Simulation summary

- gas-phase dissociative ionization e⁻ + LaPhCl2 → LaCl2 + Ph⁺ + 2 e⁻: B2GP-PLYP-D3(BJ)//ωB97X-D3(BJ) (remark: not checked against measurements) thermodynamic threshold energy at 0 K 11.59 eV
- gas-phase dissociative ionization e⁻ + SiF3(SMe) → SiF3 + SMe⁺ (rearranged) + 2 e⁻: B2GP-PLYP-D3(BJ)//ωB97X-D3(BJ) (remark: not checked against measurements) thermodynamic threshold energy at 0 K 11.84 eV